Computed values

Compound  Theory  Remark  Result
ZnSe/Zn0.25Cd0.75S on GaAs(110)  HSE06 + SOC  -  conduction-band offset (Zn0.25Cd0.75S minus ZnSe) -0.525 eV; valence-band offset (ZnSe minus Zn0.25Cd0.75S) 0.497 eV; calculated energy gap of ZnSe 2.32 eV; calculated energy gap of Zn0.25Cd0.75S 2.29 eV
interface of AlAs with In0.5Al0.5P, (001) orientation, at the in-plane lattice constant of GaAs  HSE06 + SOC  -  conduction-band offset (In0.5Al0.5P minus AlAs) 0.00980 eV; valence-band offset (AlAs minus In0.5Al0.5P) 0.218 eV; calculated energy gap of AlAs 1.97 eV; calculated energy gap of In0.5Al0.5P 2.20 eV
AlAs0.5Sb0.5/AlAs0.5625Sb0.4375 on AlAs0.572Sb0.428(001)  HSE06 + SOC  -  conduction-band offset (AlAs0.5625Sb0.4375 minus AlAs0.5Sb0.5) -0.0702 eV; valence-band offset (AlAs0.5Sb0.5 minus AlAs0.5625Sb0.4375) 0.0577 eV; calculated energy gap of AlAs0.5Sb0.5 1.57 eV; calculated energy gap of AlAs0.5625Sb0.4375 1.55 eV
Zn0.4375Cd0.5625Se/MgS0.25Se0.75 on InP(001)  HSE06 + SOC  -  conduction-band offset (MgS0.25Se0.75 minus Zn0.4375Cd0.5625Se) 1.03 eV; valence-band offset (Zn0.4375Cd0.5625Se minus MgS0.25Se0.75) 0.910 eV; calculated energy gap of Zn0.4375Cd0.5625Se 1.68 eV; calculated energy gap of MgS0.25Se0.75 3.62 eV
interface of In0.75Ga0.25As0.8125Sb0.1875 with In0.125Al0.875As0.125Sb0.875, (001) orientation, at the in-plane lattice constant of InAs  HSE06 + SOC  -  conduction-band offset (In0.125Al0.875As0.125Sb0.875 minus In0.75Ga0.25As0.8125Sb0.1875) 1.28 eV; valence-band offset (In0.75Ga0.25As0.8125Sb0.1875 minus In0.125Al0.875As0.125Sb0.875) -0.0322 eV; calculated energy gap of In0.75Ga0.25As0.8125Sb0.1875 0.164 eV; calculated energy gap of In0.125Al0.875As0.125Sb0.875 1.41 eV
interface of AgSbO3 with NaSbO3, (001) orientation, at the in-plane lattice constant of LaAl0.5Ga0.5O3  a dielectric-dependent hybrid + SOC  this method failed a lab check: barrier for electrons  conduction-band offset (NaSbO3 minus AgSbO3) 1.10 eV
Zn0.3125Cd0.6875Se/Cd0.125Mg0.875Se on InP(001)  HSE06 + SOC  -  conduction-band offset (Cd0.125Mg0.875Se minus Zn0.3125Cd0.6875Se) 0.857 eV; valence-band offset (Zn0.3125Cd0.6875Se minus Cd0.125Mg0.875Se) 0.735 eV; calculated energy gap of Zn0.3125Cd0.6875Se 1.56 eV; calculated energy gap of Cd0.125Mg0.875Se 3.15 eV
interface of AlP with GaAs0.875P0.125, (110) orientation, at the in-plane lattice constant of GaP  HSE06 + SOC  -  conduction-band offset (GaAs0.875P0.125 minus AlP) 0.338 eV; valence-band offset (AlP minus GaAs0.875P0.125) -1.29 eV; calculated energy gap of AlP 2.19 eV; calculated energy gap of GaAs0.875P0.125 1.24 eV
interface of Ca0.5Pb0.5TiO3 with NaSbO3, (001) orientation, at the in-plane lattice constant of LaAlO3  a dielectric-dependent hybrid + SOC  this method failed a lab check: barrier for electrons  conduction-band offset (NaSbO3 minus Ca0.5Pb0.5TiO3) -0.655 eV
interface of InAs0.875Sb0.125 with In0.25Al0.75As0.75Sb0.25, (001) orientation, at the in-plane lattice constant of InAs  HSE06 + SOC  -  conduction-band offset (In0.25Al0.75As0.75Sb0.25 minus InAs0.875Sb0.125) 0.975 eV; valence-band offset (InAs0.875Sb0.125 minus In0.25Al0.75As0.75Sb0.25) 0.122 eV; calculated energy gap of InAs0.875Sb0.125 0.136 eV; calculated energy gap of In0.25Al0.75As0.75Sb0.25 1.23 eV
interface of In0.3125Ga0.6875As0.25Sb0.75 with In0.375Al0.625As0.0625Sb0.9375, (001) orientation, at the in-plane lattice constant of GaSb  HSE06 + SOC  -  conduction-band offset (In0.375Al0.625As0.0625Sb0.9375 minus In0.3125Ga0.6875As0.25Sb0.75) 0.835 eV; valence-band offset (In0.3125Ga0.6875As0.25Sb0.75 minus In0.375Al0.625As0.0625Sb0.9375) 0.0814 eV; calculated energy gap of In0.3125Ga0.6875As0.25Sb0.75 0.313 eV; calculated energy gap of In0.375Al0.625As0.0625Sb0.9375 1.23 eV
interface of InAs0.3125P0.6875 with In0.9375Ga0.0625P, (001) orientation, at the in-plane lattice constant of InP  HSE06 + SOC  -  conduction-band offset (In0.9375Ga0.0625P minus InAs0.3125P0.6875) 0.148 eV; valence-band offset (InAs0.3125P0.6875 minus In0.9375Ga0.0625P) 0.197 eV; calculated energy gap of InAs0.3125P0.6875 1.02 eV; calculated energy gap of In0.9375Ga0.0625P 1.36 eV
interface of Zn0.9375Mg0.0625Se with In0.4375Al0.375Ga0.1875P, (110) orientation, at the in-plane lattice constant of GaAs  HSE06 + SOC  this method failed a lab check: barrier for electrons  conduction-band offset (In0.4375Al0.375Ga0.1875P minus Zn0.9375Mg0.0625Se) 0.152 eV
interface of In0.125Ga0.875As0.125Sb0.875 with In0.125Ga0.875Sb, (001) orientation, at the in-plane lattice constant of GaSb  HSE06 + SOC  -  conduction-band offset (In0.125Ga0.875Sb minus In0.125Ga0.875As0.125Sb0.875) 0.121 eV; valence-band offset (In0.125Ga0.875As0.125Sb0.875 minus In0.125Ga0.875Sb) -0.0723 eV; calculated energy gap of In0.125Ga0.875As0.125Sb0.875 0.404 eV; calculated energy gap of In0.125Ga0.875Sb 0.453 eV
β-In0.25Ga1.75O3/β-Ga2O3 on β-Ga2O3(−201)  a dielectric-dependent hybrid + SOC  -  conduction-band offset (β-Ga2O3 minus β-In0.25Ga1.75O3) 0.0345 eV; calculated energy gap of β-In0.25Ga1.75O3 4.87 eV; calculated energy gap of β-Ga2O3 5.05 eV
interface of Si0.03125Ge0.96875 with Si0.875Sn0.125, (001) orientation, at the in-plane lattice constant of Si  HSE06 + SOC  -  conduction-band offset (Si0.875Sn0.125 minus Si0.03125Ge0.96875) -0.404 eV; valence-band offset (Si0.03125Ge0.96875 minus Si0.875Sn0.125) 0.521 eV; calculated energy gap of Si0.03125Ge0.96875 0.483 eV; calculated energy gap of Si0.875Sn0.125 0.600 eV